Relaxed structures from a DFT study of a Si dangling bond (backed by two O and one Si) near the interface of SiO2 on Si(001) (model 2)

They can include metastable forms and reference structures, such as a clean host or a free molecule. Learned potentials proposed many of the starting structures, and made any amorphous part.

A reaction's end (H8O84SSi167), relaxed in r2SCAN:
260
Lattice="12.1738 0 0 0 12.1738 0 0.0833 -0.0539 29.9199" pbc="T T T"
H 12.127 8.186 0.059
Si 9.068 6.952 0.203
Si 7.023 10.752 0.554
Si 4.105 5.252 0.663
O 7.854 7.941 0.654
Si 0.931 0.409 0.817
O 8.6 5.582 0.929
O 3.864 6.804 1.05
H 3.518 1.236 1.134
Si 10.054 3.01 1.087
Si 11.165 7.756 1.088
O 2.043 11.423 1.139
Si 4.902 1.767 1.23
Si 0.019 4.093 1.218
Si 10.906 11.643 1.26
Si 7.316 8.841 1.938
O 2.987 9.102 1.882
Si 6.143 0.06 2.219
Si 8.732 4.594 2.229
Si 1.131 2.334 2.297
Si 4.734 3.768 2.371
Si 3.54 7.651 2.409
Si 9.918 1.152 2.48
Si 12.054 6.067 2.458
Si 10.992 9.654 2.464
Si 2.512 10.566 2.451
Si 6.738 4.275 3.533
Si 5.588 7.998 3.502
Si 7.928 0.663 3.637
Si 9.031 9.186 3.618
Si 4.35 11.497 3.615
Si 2.954 3.008 3.679
Si 1.796 6.675 3.698
Si 10.273 5.458 3.817
Si 0.636 10.222 3.824
Si 11.645 1.812 3.873
Si 6.13 6.127 4.894
Si 3.677 1.165 4.973
Si 7.309 2.48 4.989
Si 2.391 4.84 5.049
Si 9.639 7.349 5.042
Si 4.939 9.713 5.012
Si 8.492 10.992 5.014
Si 0.048 12.106 5.125
Si 10.972 3.656 5.155
Si 1.223 8.429 5.163
Si 5.488 1.829 6.347
Si 4.292 5.479 6.305
Si 1.895 0.562 6.414
Si 9.113 3.034 6.423
Si 7.857 6.702 6.402
Si 11.503 7.886 6.428
Si 3.104 9.091 6.399
Si 6.705 10.358 6.401
Si 10.336 11.538 6.399
Si 0.618 4.27 6.483
Si 6.098 0.01 7.734
Si 4.884 3.658 7.713
Si 3.682 7.27 7.742
Si 9.741 1.192 7.757
Si 1.252 2.398 7.767
Si 8.503 4.872 7.761
Si 12.144 6.088 7.814
Si 7.282 8.53 7.765
Si 10.94 9.726 7.776
Si 2.486 10.919 7.769
Si 7.924 0.581 9.106
Si 11.587 1.776 9.113
Si 3.071 3.035 9.111
Si 6.691 4.247 9.121
Si 1.836 6.712 9.117
Si 5.468 7.915 9.128
Si 9.112 9.117 9.121
Si 0.624 10.33 9.108
Si 4.295 11.57 9.116
Si 10.322 5.459 9.151
Si 3.673 1.202 10.487
Si 7.293 2.386 10.46
Si 10.949 3.597 10.459
Si 2.446 4.871 10.451
Si 6.104 6.097 10.47
Si 9.73 7.315 10.486
Si 1.23 8.533 10.5
Si 4.875 9.756 10.486
Si 8.531 10.944 10.486
Si 12.199 12.132 10.505
Si 9.123 2.956 11.807
Si 0.607 4.246 11.783
Si 4.279 5.478 11.809
Si 7.915 6.727 11.847
Si 11.55 7.936 11.847
Si 6.702 10.365 11.838
Si 1.864 0.563 11.868
Si 5.49 1.788 11.862
Si 3.049 9.184 11.86
Si 10.369 11.5 11.865
Si 1.255 2.437 13.134
Si 8.505 4.82 13.084
Si 12.13 6.067 13.122
Si 3.696 7.332 13.13
Si 9.719 1.132 13.204
Si 4.909 3.654 13.17
Si 7.358 8.598 13.214
Si 10.986 9.718 13.317
Si 2.436 10.942 13.342
Si 6.042 12.124 13.259
Si 11.605 1.79 14.445
Si 1.812 6.733 14.367
Si 3.089 3.032 14.495
Si 6.747 4.262 14.521
Si 10.277 5.422 14.453
Si 5.524 7.953 14.502
Si 7.88 0.514 14.593
Si 9.143 9.163 14.699
Si 4.273 11.496 14.742
Si 0.606 10.343 14.759
Si 2.549 4.978 15.682
Si 7.407 2.44 15.846
Si 10.976 3.598 15.768
Si 6.36 6.197 15.807
Si 9.409 7.107 15.858
Si 12.155 0.139 16.013
Si 3.674 1.276 15.956
Si 1.171 8.343 15.959
Si 4.866 9.564 16.104
Si 8.497 10.982 16.155
O 7.876 6.646 16.427
Si 0.615 4.48 16.939
Si 4.23 6.025 17.022
Si 11.496 7.282 17.106
Si 5.575 1.974 17.192
Si 9.359 2.602 17.178
Si 10.11 0.278 17.251
Si 1.802 0.901 17.337
Si 3.221 8.219 17.283
Si 6.755 9.943 17.528
O 12.129 5.85 17.592
O 5.318 3.316 18.077
O 6.043 0.833 18.242
H 2.169 11.947 18.232
Si 1.459 2.99 18.495
O 11.35 8.102 18.492
O 9.146 3.371 18.64
Si 4.268 4.388 18.687
O 3.021 8.533 18.89
O 2.889 3.595 19.023
Si 6.039 11.592 19.013
O 9.918 10.18 19.163
Si 7.294 8.374 19.33
O 8.861 7.858 19.41
Si 10.507 11.667 19.413
O 6.307 7.07 19.488
Si 10.268 8.662 19.529
O 4.549 11.378 19.629
O 0.468 2.914 19.777
O 12.077 11.685 19.871
O 4.871 4.921 20.09
Si 8.911 3.194 20.236
O 7.089 11.677 20.25
O 7.905 1.961 20.487
Si 2.974 8.331 20.499
H 7.022 9.202 20.52
Si 5.402 6.342 20.638
O 9.668 0.066 20.679
O 2.345 0.031 20.812
O 11.043 8.685 20.938
Si 8.13 0.453 21.029
O 10.319 2.883 20.963
O 8.239 4.478 20.973
O 4.118 7.277 20.98
O 1.488 7.887 20.954
Si 3.674 11.278 20.98
Si 11.905 2.751 21.196
O 3.264 9.74 21.219
Si 0.769 12.106 21.189
Si 0.06 7.912 21.714
O 0.184 1.316 21.781
O 11.717 6.383 21.79
O 6.303 5.954 21.94
H 9.065 7.237 22.149
O 4.57 11.73 22.241
O 0.146 3.863 22.273
Si 7.313 4.722 22.294
O 0.67 10.984 22.321
H 7.926 0.344 22.475
O 6.539 3.351 22.696
Si 12.001 5.29 22.936
S 8.733 8.299 22.895
H 7.547 7.77 23.221
O 0.13 8.63 23.174
O 8.193 5.115 23.601
Si 12.223 10.202 23.574
O 1.125 5.8 23.73
Si 4.582 0.007 23.788
O 4.927 1.577 23.801
O 10.719 10.761 23.805
O 10.775 5.284 23.967
Si 6.1 2.631 24.085
O 3.124 11.885 24.42
Si 9.413 4.762 24.613
O 5.696 11.413 24.657
O 7.336 1.856 24.807
O 9.58 3.155 24.763
O 8.188 10.659 24.802
O 0.957 10.464 24.898
O 3.234 5.211 24.994
O 5.591 6.386 24.969
O 6.289 8.901 24.998
Si 9.722 11.089 25.037
O 5.516 3.774 25.056
Si 1.651 5.405 25.19
O 9.664 0.53 25.253
Si 8.829 1.905 25.45
Si 6.712 10.412 25.386
Si 4.742 5.106 25.488
Si 2.379 10.958 25.507
O 0.971 3.98 25.608
Si 6.031 7.614 25.924
O 3.312 9.695 25.907
O 9.195 5.459 26.062
O 1.301 6.621 26.207
O 10.295 10.164 26.23
O 2.916 2.456 26.54
O 7.376 7.252 26.739
O 0.452 1.551 26.812
Si 1.379 2.906 26.761
O 2.148 11.748 26.895
O 8.726 2.219 27.03
O 4.85 7.905 26.986
O 6.663 10.55 27.015
O 4.724 5.15 27.105
H 3.622 2.638 27.169
Si 8.279 6.024 27.271
Si 3.72 8.998 27.321
O 12.012 8.495 27.498
Si 1.087 7.427 27.598
Si 11.121 9.866 27.574
Si 0.895 0.228 27.671
O 7.303 4.814 27.755
O 11.996 11.206 27.849
O 2.412 8.298 27.961
O 5.435 2.915 28.078
O 1.15 3.683 28.144
Si 5.768 4.508 28.145
O 5.482 0.299 28.285
O 4.401 10.062 28.348
Si 5.817 10.874 28.388
O 9.276 0.148 28.499
Si 8.86 1.714 28.542
O 9.159 6.583 28.517
O 0.905 6.268 28.734
O 10 9.781 28.768
Si 5.854 1.679 29.055
O 1.261 0.744 29.166
O 7.448 1.81 29.318
Si 1.306 4.779 29.298
O 9.867 2.647 29.396
O 5.486 5.127 29.602
Si 9.388 11.09 29.588
O 2.877 4.722 29.753

A reaction's end (H8O84SSi167), relaxed in r2SCAN:
260
Lattice="12.1738 0 0 0 12.1738 0 0.0833 -0.0539 29.9199" pbc="T T T"
H 12.125 8.182 0.058
Si 9.071 6.947 0.211
Si 7.024 10.744 0.538
Si 4.106 5.247 0.669
O 7.854 7.934 0.659
Si 0.932 0.406 0.818
O 8.605 5.576 0.935
H 3.522 1.229 1.128
Si 10.061 3.008 1.096
O 3.867 6.799 1.057
Si 11.167 7.754 1.092
O 2.044 11.42 1.14
Si 4.908 1.757 1.224
Si 0.024 4.094 1.22
Si 10.908 11.641 1.259
Si 7.317 8.84 1.938
O 2.988 9.099 1.884
Si 6.147 0.05 2.212
Si 8.736 4.59 2.237
Si 1.135 2.333 2.297
Si 4.738 3.757 2.371
Si 3.543 7.649 2.414
Si 9.923 1.148 2.484
Si 12.058 6.066 2.463
Si 10.995 9.653 2.466
Si 2.514 10.563 2.453
Si 6.74 4.27 3.536
Si 5.59 7.998 3.505
Si 7.93 0.658 3.635
Si 9.033 9.185 3.619
Si 4.355 11.494 3.614
Si 2.958 3.003 3.681
Si 1.799 6.674 3.703
Si 10.278 5.457 3.823
Si 0.639 10.221 3.827
Si 11.65 1.81 3.875
Si 6.133 6.125 4.896
Si 3.682 1.162 4.975
Si 7.312 2.475 4.99
Si 9.642 7.348 5.045
Si 4.942 9.712 5.015
Si 8.495 10.991 5.016
Si 2.395 4.837 5.052
Si 0.054 12.105 5.129
Si 10.977 3.654 5.159
Si 1.226 8.428 5.168
Si 4.295 5.478 6.309
Si 1.901 0.561 6.418
Si 5.492 1.827 6.35
Si 9.118 3.03 6.425
Si 7.86 6.701 6.404
Si 11.505 7.886 6.432
Si 3.108 9.091 6.403
Si 6.708 10.358 6.404
Si 10.34 11.537 6.401
Si 0.622 4.269 6.487
Si 6.102 0.01 7.739
Si 4.889 3.658 7.716
Si 3.686 7.27 7.746
Si 9.745 1.189 7.761
Si 1.259 2.397 7.771
Si 8.507 4.87 7.763
Si 12.148 6.088 7.818
Si 7.285 8.529 7.767
Si 10.944 9.727 7.78
Si 2.491 10.918 7.775
Si 7.927 0.582 9.112
Si 11.593 1.771 9.116
Si 3.077 3.037 9.116
Si 6.697 4.246 9.125
Si 1.839 6.714 9.121
Si 5.472 7.916 9.132
Si 9.115 9.121 9.122
Si 0.629 10.33 9.114
Si 4.3 11.569 9.122
Si 10.324 5.459 9.155
Si 3.678 1.202 10.493
Si 7.297 2.387 10.469
Si 10.95 3.592 10.457
Si 2.451 4.874 10.456
Si 6.112 6.098 10.473
Si 9.734 7.32 10.487
Si 1.235 8.534 10.508
Si 4.881 9.755 10.494
Si 8.533 10.945 10.492
Si 0.033 12.129 10.513
Si 9.128 2.958 11.813
Si 0.607 4.241 11.778
Si 4.288 5.481 11.812
Si 6.705 10.367 11.848
Si 1.874 0.56 11.878
Si 5.493 1.787 11.872
Si 7.92 6.738 11.851
Si 11.552 7.939 11.851
Si 3.056 9.184 11.869
Si 10.371 11.504 11.869
Si 1.256 2.437 13.134
Si 8.519 4.833 13.081
Si 12.128 6.06 13.114
Si 3.711 7.333 13.139
Si 9.72 1.133 13.214
Si 4.911 3.657 13.173
Si 7.361 8.604 13.231
Si 10.984 9.722 13.321
Si 6.044 12.123 13.273
Si 2.453 10.941 13.358
Si 1.817 6.712 14.345
Si 11.607 1.795 14.451
Si 3.088 3.03 14.494
Si 6.757 4.281 14.506
Si 10.283 5.432 14.464
Si 5.529 7.965 14.531
Si 7.879 0.516 14.605
Si 9.146 9.171 14.716
Si 0.606 10.351 14.753
Si 4.29 11.486 14.776
Si 2.545 4.968 15.686
Si 7.415 2.467 15.825
Si 10.98 3.604 15.776
Si 6.371 6.199 15.813
Si 9.421 7.116 15.88
Si 1.172 8.332 15.907
Si 12.157 0.144 16.019
Si 3.674 1.279 15.96
Si 4.886 9.553 16.175
Si 8.496 10.987 16.178
O 7.883 6.654 16.438
Si 0.615 4.482 16.96
Si 4.234 6.014 17.016
Si 11.529 7.297 17.104
Si 10.107 0.288 17.25
Si 5.582 2.009 17.16
Si 9.353 2.618 17.18
Si 1.802 0.906 17.344
Si 3.176 8.182 17.263
O 12.139 5.86 17.608
Si 6.793 9.961 17.628
O 5.316 3.316 18.093
O 6.12 0.849 18.154
H 2.154 11.943 18.231
Si 1.46 2.988 18.518
O 11.456 8.169 18.468
O 9.13 3.403 18.633
Si 4.267 4.393 18.695
O 2.808 8.409 18.853
O 2.887 3.604 19.04
Si 6.004 11.672 19.014
H 4.963 9.169 19.201
O 9.908 10.156 19.164
O 8.975 7.757 19.27
Si 7.427 8.311 19.399
Si 10.473 11.655 19.404
O 6.406 7.027 19.523
Si 10.325 8.644 19.499
O 4.482 11.587 19.591
O 0.484 2.882 19.809
H 5.206 9.197 19.901
O 12.038 11.678 19.875
O 4.875 4.936 20.091
Si 8.897 3.243 20.232
O 7.009 11.774 20.28
O 7.889 2.014 20.491
Si 2.914 8.314 20.469
O 9.618 0.077 20.646
Si 5.41 6.354 20.643
O 2.282 0.092 20.822
O 4.114 7.3 20.927
O 11.028 8.651 20.941
Si 3.611 11.334 20.93
Si 8.105 0.508 21.035
O 10.306 2.925 20.95
O 8.229 4.526 20.973
O 1.479 7.855 21.046
O 3.19 9.785 21.065
Si 11.882 2.743 21.211
Si 0.714 12.106 21.198
S 7.369 9.222 21.378
O 0.094 1.293 21.808
O 11.679 6.36 21.825
Si 12.199 7.886 21.752
H 7.569 8.007 21.926
O 6.275 5.965 21.97
O 4.507 11.693 22.218
O 0.138 3.841 22.298
Si 7.335 4.773 22.316
O 0.654 10.956 22.307
H 7.933 0.405 22.485
O 6.614 3.386 22.764
Si 12.005 5.27 22.959
O 0.075 8.616 23.208
O 8.25 5.236 23.578
Si 12.208 10.197 23.575
O 4.96 1.554 23.73
O 1.147 5.788 23.719
Si 4.577 -0.01 23.754
O 10.704 10.758 23.793
O 10.819 5.265 24.038
Si 6.104 2.616 24.099
O 3.127 11.914 24.428
Si 9.414 4.778 24.618
O 5.691 11.372 24.601
O 9.509 3.162 24.721
O 8.195 10.638 24.763
O 7.303 1.821 24.86
O 0.953 10.48 24.886
O 3.239 5.232 25.013
O 5.628 6.333 24.968
O 6.327 8.861 24.951
Si 9.713 11.092 25.027
O 5.468 3.724 25.076
O 9.652 0.531 25.248
Si 1.653 5.405 25.189
Si 6.715 10.381 25.335
Si 8.813 1.903 25.453
Si 4.743 5.087 25.501
Si 2.377 10.97 25.497
O 0.983 3.974 25.604
Si 6.049 7.59 25.891
O 3.309 9.702 25.879
O 9.192 5.451 26.076
O 1.274 6.618 26.198
O 10.291 10.167 26.221
O 2.921 2.452 26.551
O 7.378 7.246 26.745
O 0.455 1.554 26.813
Si 1.385 2.906 26.764
O 4.848 7.898 26.927
O 2.145 11.744 26.894
O 8.764 2.235 27.032
O 6.657 10.536 26.967
O 4.726 5.146 27.118
H 3.63 2.638 27.175
Si 8.276 6.018 27.283
Si 3.725 8.992 27.284
O 12.012 8.501 27.495
Si 1.086 7.429 27.589
Si 11.118 9.871 27.567
Si 0.895 0.228 27.671
O 7.303 4.805 27.766
O 11.99 11.212 27.843
O 2.42 8.295 27.931
O 5.431 2.908 28.082
O 1.149 3.69 28.142
Si 5.768 4.501 28.156
O 5.502 0.288 28.267
O 4.414 10.047 28.316
Si 5.829 10.861 28.351
O 9.279 0.15 28.497
Si 8.872 1.718 28.543
O 9.159 6.579 28.525
O 0.914 6.275 28.733
O 9.998 9.782 28.761
Si 5.86 1.667 29.047
O 1.263 0.74 29.167
O 7.453 1.814 29.307
Si 1.309 4.784 29.298
O 9.875 2.645 29.406
O 5.49 5.121 29.613
Si 9.389 11.09 29.585
O 2.88 4.721 29.754

A reaction's end (H8O84SSi167), relaxed in r2SCAN:
260
Lattice="12.1738 0 0 0 12.1738 0 0.0833 -0.0539 29.9199" pbc="T T T"
H 12.127 8.184 0.057
Si 9.069 6.952 0.204
Si 7.023 10.751 0.553
Si 4.108 5.252 0.664
O 7.853 7.939 0.657
Si 0.932 0.408 0.818
O 8.603 5.58 0.927
H 3.522 1.237 1.129
Si 10.057 3.009 1.09
O 3.867 6.804 1.051
Si 11.165 7.756 1.088
O 2.044 11.423 1.14
Si 4.906 1.767 1.229
Si 0.021 4.093 1.219
Si 10.907 11.643 1.261
Si 7.316 8.84 1.94
O 2.988 9.102 1.882
Si 6.144 0.059 2.219
Si 8.733 4.593 2.229
Si 1.133 2.334 2.297
Si 4.736 3.767 2.372
Si 3.542 7.651 2.41
Si 9.92 1.151 2.482
Si 12.055 6.067 2.459
Si 10.994 9.654 2.464
Si 2.513 10.565 2.452
Si 6.74 4.275 3.533
Si 5.588 7.998 3.504
Si 7.93 0.663 3.637
Si 9.032 9.186 3.619
Si 4.351 11.497 3.615
Si 2.956 3.007 3.679
Si 1.797 6.675 3.699
Si 10.274 5.458 3.818
Si 0.637 10.222 3.825
Si 11.647 1.812 3.874
Si 6.131 6.127 4.895
Si 3.678 1.165 4.974
Si 7.31 2.48 4.989
Si 2.392 4.84 5.049
Si 9.64 7.349 5.042
Si 4.94 9.713 5.013
Si 8.493 10.992 5.015
Si 0.05 12.105 5.126
Si 10.974 3.656 5.155
Si 1.224 8.429 5.164
Si 5.489 1.829 6.347
Si 4.293 5.479 6.305
Si 1.896 0.562 6.415
Si 9.114 3.034 6.423
Si 7.859 6.702 6.402
Si 11.504 7.886 6.429
Si 3.105 9.092 6.4
Si 6.706 10.358 6.402
Si 10.337 11.538 6.4
Si 0.619 4.27 6.483
Si 6.099 0.011 7.734
Si 4.885 3.658 7.713
Si 3.683 7.27 7.743
Si 9.741 1.192 7.757
Si 1.253 2.398 7.767
Si 8.504 4.872 7.761
Si 12.145 6.088 7.814
Si 7.282 8.53 7.765
Si 10.94 9.726 7.777
Si 2.486 10.919 7.77
Si 7.924 0.582 9.107
Si 11.588 1.776 9.113
Si 3.071 3.036 9.111
Si 6.692 4.247 9.121
Si 1.836 6.712 9.117
Si 5.468 7.915 9.129
Si 9.112 9.118 9.121
Si 0.625 10.331 9.109
Si 4.296 11.57 9.116
Si 10.322 5.459 9.151
Si 3.673 1.202 10.488
Si 7.293 2.387 10.461
Si 10.949 3.596 10.459
Si 2.446 4.871 10.452
Si 6.105 6.097 10.47
Si 9.73 7.315 10.486
Si 1.23 8.534 10.501
Si 4.875 9.756 10.486
Si 8.531 10.944 10.486
Si 12.199 12.132 10.505
Si 9.123 2.956 11.808
Si 0.606 4.245 11.783
Si 4.28 5.477 11.808
Si 7.916 6.728 11.847
Si 11.55 7.937 11.848
Si 6.702 10.366 11.838
Si 1.864 0.564 11.868
Si 5.49 1.788 11.863
Si 3.049 9.184 11.86
Si 10.369 11.501 11.866
Si 1.254 2.437 13.135
Si 8.505 4.821 13.085
Si 12.129 6.067 13.122
Si 3.698 7.331 13.128
Si 9.718 1.132 13.206
Si 4.908 3.654 13.17
Si 7.358 8.598 13.215
Si 10.985 9.718 13.318
Si 2.435 10.943 13.342
Si 6.041 12.124 13.26
Si 11.604 1.79 14.447
Si 1.814 6.732 14.363
Si 3.088 3.033 14.495
Si 6.747 4.262 14.521
Si 10.276 5.424 14.455
Si 5.524 7.954 14.502
Si 7.878 0.513 14.595
Si 9.142 9.164 14.701
Si 4.272 11.496 14.742
Si 0.605 10.344 14.758
Si 2.547 4.978 15.682
Si 7.406 2.44 15.846
Si 10.976 3.599 15.768
Si 6.36 6.197 15.806
Si 9.409 7.108 15.862
Si 12.152 0.138 16.016
Si 3.672 1.275 15.956
Si 1.175 8.342 15.952
Si 4.866 9.564 16.104
Si 8.492 10.982 16.158
O 7.876 6.646 16.426
Si 0.613 4.484 16.941
Si 4.229 6.025 17.019
Si 11.503 7.288 17.1
Si 5.573 1.974 17.19
Si 9.358 2.605 17.178
Si 10.105 0.277 17.254
Si 1.799 0.902 17.338
Si 3.221 8.219 17.281
Si 6.752 9.938 17.535
O 12.128 5.855 17.595
O 5.316 3.315 18.076
O 6.042 0.83 18.238
H 2.166 11.949 18.234
Si 1.457 2.992 18.496
O 11.374 8.129 18.477
O 9.146 3.384 18.635
Si 4.267 4.389 18.684
O 3.02 8.535 18.887
O 2.887 3.596 19.021
Si 6.031 11.592 19.013
O 9.9 10.174 19.18
O 8.879 7.835 19.345
Si 7.317 8.361 19.326
Si 10.494 11.661 19.416
O 6.308 7.079 19.505
Si 10.273 8.65 19.514
O 4.54 11.381 19.626
O 0.469 2.912 19.78
O 12.065 11.677 19.871
O 4.868 4.925 20.084
Si 8.908 3.207 20.232
O 7.074 11.683 20.258
O 7.899 1.971 20.468
Si 2.969 8.332 20.495
H 7.094 9.201 20.52
Si 5.397 6.342 20.646
O 9.654 0.064 20.682
O 2.335 0.029 20.811
O 1.481 7.894 20.946
O 11.035 8.674 20.931
Si 8.119 0.469 21.021
O 10.314 2.883 20.957
O 8.237 4.486 20.972
O 4.11 7.277 20.98
Si 3.666 11.278 20.977
Si 11.899 2.748 21.196
O 3.261 9.74 21.217
Si 0.758 12.102 21.187
Si 12.227 7.902 21.708
O 0.171 1.31 21.779
O 11.733 6.37 21.783
O 6.279 5.942 21.953
O 4.563 11.733 22.237
O 0.142 3.852 22.28
Si 7.321 4.74 22.298
O 0.659 10.981 22.32
H 7.918 0.367 22.47
H 8.867 9.308 22.623
O 6.572 3.354 22.713
S 8.791 7.984 22.816
Si 12.005 5.285 22.935
O 0.125 8.623 23.168
H 7.572 8.078 23.363
O 8.2 5.148 23.604
Si 12.219 10.193 23.571
O 1.132 5.793 23.728
Si 4.58 0.011 23.784
O 4.934 1.578 23.794
O 10.706 10.742 23.801
O 10.787 5.279 23.977
Si 6.109 2.631 24.09
O 3.122 11.89 24.418
Si 9.417 4.768 24.612
O 5.692 11.409 24.649
O 9.565 3.158 24.749
O 7.331 1.845 24.825
O 8.186 10.661 24.793
O 0.953 10.464 24.893
O 3.234 5.206 25.002
O 5.587 6.385 24.969
O 6.287 8.9 24.996
Si 9.72 11.089 25.04
O 5.517 3.771 25.059
O 9.668 0.53 25.247
Si 1.65 5.401 25.191
Si 8.831 1.905 25.449
Si 6.711 10.413 25.382
Si 4.743 5.104 25.49
Si 2.376 10.958 25.502
O 0.969 3.978 25.612
Si 6.029 7.611 25.923
O 3.31 9.696 25.901
O 9.2 5.458 26.065
O 1.298 6.62 26.204
O 10.292 10.166 26.234
O 2.914 2.452 26.541
O 7.376 7.249 26.736
O 0.45 1.551 26.815
Si 1.379 2.904 26.763
O 2.144 11.746 26.891
O 8.745 2.222 27.03
O 4.849 7.907 26.984
O 6.664 10.551 27.011
O 4.729 5.153 27.108
H 3.622 2.635 27.168
Si 8.281 6.023 27.271
Si 3.717 9.001 27.316
O 12.009 8.493 27.498
Si 1.086 7.426 27.596
Si 11.12 9.865 27.577
Si 0.894 0.226 27.672
O 7.306 4.812 27.757
O 11.996 11.204 27.851
O 2.41 8.301 27.956
O 5.435 2.916 28.078
O 1.153 3.681 28.147
Si 5.771 4.508 28.146
O 5.486 0.3 28.283
O 4.4 10.066 28.342
Si 5.817 10.875 28.385
O 9.276 0.146 28.499
Si 8.866 1.714 28.542
O 9.158 6.587 28.517
O 0.908 6.268 28.733
O 9.999 9.779 28.77
Si 5.857 1.68 29.053
O 1.264 0.741 29.166
O 7.452 1.814 29.313
Si 1.309 4.779 29.299
O 9.873 2.644 29.399
O 5.49 5.127 29.604
Si 9.388 11.09 29.589
O 2.88 4.723 29.754
